| Formula | Space group | System | Theory | Remark | Result | expt. |
|---|---|---|---|---|---|---|
| CdI2-type HfSe2 | - | - | HSE06@PBE | - | theoretical energy gap 1.0 eV | band gap 1.13 eV (n-type) |
| rock-salt PbTe | Fm-3m | (001) surface, 16.1 Å film | GGA-PBEsol | - | theoretical energy gap 0.7 eV | bulk PbTe (Fm-3m): band gap 0.3 eV (approximate) |
| calcite LuBO3 | R-3c | - | HSE06@PBE | - | theoretical largest energy gap near the Fermi level 7.148 eV; theoretical E_LUMO − E_HOMO 7.148 eV | - |
| (1 1 0) cubic BAs surface | F-43m | 10.2 Å thick | DFT-LDA | - | ionization potential 5.3 eV | - |
| TaNbW2S8 | - | neutral W vacancy in a sheet, 36-atom cell | rev-vdW-DF2 | - | work function Φ 6.0 eV | - |
| Sn2GeSi | R3m | - | vdW-DF2 | doubtful: it includes the strain energy of another functional's geometry | ΔHf 0.2 eV/atom | - |
| Al2PAs | R3m | neutral P monovacancy, calculated in a cell of 28 atoms | GGA-PBE | - | average outward displacement of the defect's nearest neighbors -0.172 angstrom; largest displacement magnitude among host-lattice atoms 0.561 angstrom | - |
| ScHO2 | Cmc21 | - | HSEsol | - | theoretical energy gap 6.2 eV | - |
| (0 0 1) monoclinic InGaO3 surface | - | 11.8 Å thick | SevenNet-l3i5 (machine-learned potential) | - | surface energy γ 1.2 J m-2 | - |
| (11-20) B2NP surface | R3m | 8.7 Å thick | DFT-LDA | - | electron affinity 4.9 eV | - |
| Ta2NbW3C5 | P1 | - | r²SCAN | - | mean Ta–neighbor distance (5 nearest neighbors) 2.189 angstrom | - |
| w-BN | - | Ti atom occupying a B lattice site, substituted fraction x = 1/24 | GGA-PBEsol | - | highest spin magnetic moment among all atomic sites 0.958 μ_B | - |